* amorphous InGaZnO4, O atom (bonded to 2 In and 1 Ga; 3.82 Å from the defect) at interstitial H (charge -1; as H on metal; nearest metals In at 1.8 Å, In at 1.8 Å, Ga at 2.7 Å, Ga at 3.1 Å and In at 3.2 Å): r²SCAN (remark: not checked against measurements; a learned potential made the glass; usually not the lowest form at this charge; without the cell's charged background, about 0.2 eV higher per unit of positive charge; with the core hole its sign may differ) initial-state O 1s core-level shift (CLS) from the mean O binding energy in the defect-free film -0.61 eV, initial-state O 1s core-level shift (CLS) from the same atom's binding energy in the pristine structure 0.04 eV